First-principles data

1. Au2 Cu1 Sn1 (R3m, rhombohedral), biaxially strained by -1.5% in the (10-10) plane, cell otherwise fixed: vdW-DF-cx mean density of states in a window of roughly ±0.2 eV centred on EF 0.347 states/eV per atom, mean Fermi speed 9.639 10⁵ m/s, strain-induced change in total energy 5.785 meV/atom, average in-plane normal stress (+ tensile, − compressive) -3.299 GPa
2. MgCd5S2Te4 (P3m1): HISS C13 32.48 GPa, C33 81.15 GPa, C44 13.96 GPa, νH 0.345, longitudinal wave velocity of the polycrystalline aggregate 3.637 km s⁻¹, isotropic aggregate VS 1.767 km s⁻¹
3. Ga8TeSe7 (P3m1), -0.75% uniaxial strain along [11-20]: PET-MAD-S 1.6+D3(BJ) (machine-learned potential) strain-induced change in total energy 0.375 meV/atom, uniaxial normal stress (compression negative) -0.659 GPa
4. Al1 Au1 S2 (P2/c, monoclinic), ε_[001] = +2.25%, uniaxial: WC calculated smallest valence-to-conduction band gap at the same k-point 1.384 eV